Simulation summary

| compound | symmetry | system | theory | remark | result |
|---|---|---|---|---|---|
| tetragonal Mn₆ZnSnC₂ | No. 123 | under uniaxial strain of +3.6% in the [100] direction, other dimensions fixed | MACE-MPA-0 (machine-learned potential) | - | energy relative to the unstrained structure 10.77 meV atom⁻¹; stress along the uniaxial loading direction (positive for tension) 7.690 GPa |
| trigonal germanium diselenide (GeSe₂) | No. 154 | - | LDA | - | average electron effective mass 0.49 m0 |
| B2 ZrRu | - | biaxially strained by -2.4% in the (001) plane | PET-OMAD-S (machine-learned potential) | without LO-TO splitting | highest-frequency Γ mode without LO–TO splitting 195 1/cm |
| monoclinic HfO2 | P21/c | +2.4% biaxial strain in the (001) plane, other dimensions held | GGA-PBEsol | - | average nearest-neighbour interatomic distance 2.098 Å; shortest O–neighbor distance in the first coordination shell 2.065 Å; d_max from O to its first coordination shell 2.294 Å |
| Pb3Mg2S3Se2 | R3m | - | GGA-PBE | - | ΔEf -0.82 eV per atom |
| orthorhombic MnFe₂Co | No. 47 | - | GGA-PBE | - | length of lattice vector a 2.815 Å; unit-cell edge length b 4.014 Å; c 4.028 Å; volumetric mass density 8.230 g/cm^3; average nearest-neighbour interatomic distance 2.451 Å; shortest Mn–neighbor distance in the first coordination shell 2.451 Å |
| orthorhombic Cs₂AuInCl₆ | No. 31 | - | GGA-PBE | - | ΔEf -1.26 eV per atom |
| trigonal InGa₃S₄ | No. 156 | - | r2SCAN+D3(BJ) | - | average electron effective mass 0.54 m0 |